Computed values

According to HSE06, an N atom (bonded to 1 Al at 1.83 Å and 3 Ga at 1.96 to 2.06 Å; 2.8 Å from the defect's centre; 1.2 Å into the Al0.25Ga0.75N from the interface at the metal face (0001) of Al0.25Ga0.75N) at a Ga dangling bond (backed by three N) with added F (charge 0; 0.2 Å into the Al0.25Ga0.75N from the interface at the metal face (0001) of Al0.25Ga0.75N) in a stack of SiO2/Al0.25Ga0.75N stack with interfaces on the polar Al0.25Ga0.75N faces (remark: one small model of the interface) has a q_IAO(N) in the ground state of -0.91 e.